Simulation summary

formula & case & theory & remark & segregation energy from its most stable form, off the lattice sites beside an empty Co site, in bulk CoSi2 (negative if bound) (most stable site) [eV] \\
\hline
Ta_Co at the Si-terminated CoSi2(111)/N-terminated WC-type TaN(0001) coincidence interface & solute coverage 1 atom per 0.86 nm², 7:12 coincidence cell, 10.9° rotation, TaN strained -2.2% and -2.2% & PBEsol & not checked against measurements; an idealized interface, with no sites tried inside the TaN; may depend strongly on the coverage; a lower structure may exist; the clean interface may be only metastable; the solute relaxes over 1 Å off that site & -3.18 \\